Crystal  Symmetry  Method  Electronic mean free path ℓ at T = 300 K [nm]
scandium iridium boride (ScIr₃B)  Pm3̄m  phonons alone in PBEsol, at 300 K  5.8
BaSrPt  R3m  phonons alone in PBEsol, at 300 K  15.6
lutetium copper silicide (LuCu₂Si₂)  I4/mmm  phonons alone in PBEsol, at 300 K  19.1
zinc titanium nitride (ZnTi₃N₂)  P3̄m1  phonons alone in PBEsol, at 300 K  5.2
Ni-Pt-Cu-Al compound NiPtCuAl  P4/nmm  phonons alone in PBEsol, at 300 K  22.4
lanthanum nickel germanide (LaNi₂Ge)  R3̄m  phonons alone in r2SCAN, at 300 K  6.6
yttrium cobalt germanide (YCo₂Ge₂)  I4/mmm  phonons alone in PBEsol, at 300 K  8.9
calcium copper iodide (Ca₂Cu₂I)  R3̄m  phonons alone in PBEsol, at 300 K  8.4
Hf-Mo-Tc compound HfMoTc₂  Fm3̄m  phonons alone in PBEsol, at 300 K  21.9
bismuth thorium telluride (BiThTe)  P4/nmm  phonons alone in PBEsol, at 300 K  11.5
Pd-Cd-Zn compound Pd₂CdZn  P4/mmm  phonons alone in PBEsol, at 300 K  28.1
Li-Ru-Rh compound LiRu₂Rh₂  R3̄m  phonons alone in PBEsol, at 300 K  9.3
Pd-Ag compound PdAg₂  I4/mmm  phonons alone in PBEsol, at 300 K  48.8
C15 LaRh₂  -  phonons alone in PBEsol, at 300 K  7.0
SrCu2Ga  R-3m  phonons alone in PBEsol, at 300 K  8.9
Mg-Rh-Al compound MgRh₃Al₂  P3̄m1  phonons alone in PBEsol, at 300 K  56.9